Computed values

* nitrided SiO2 film on the Si(001) substrate, added F atom (bonded to 1 Si at 1.60 Å; 0.1 Å into the amorphous SiO2 from the interface) at a Si dangling bond (backed by three Si) with added F (charge 0; 0.6 Å into the Si from the interface) in a stack: HSE06 (remark: one small model of the interface) F IAO charge (ground state) -0.53 e